Computed values

1. the third transition state in the aqueous cleavage of the Si-As bond of SiH2(OH)-AsH2 (a cluster model of arsenic-doped silicon) by acid hydrolysis with H3O⁺, 3 further explicit waters, etchant at 1 mol/L, associative path; at this point: Si-As breaks and H transfer: B3LYP-D4/C-PCM (remark: the vibrations don't confirm a saddle) silicon–arsenic separation along the bond to the leaving group 2.594 angstrom, absolute value of the imaginary frequency 20 cm⁻¹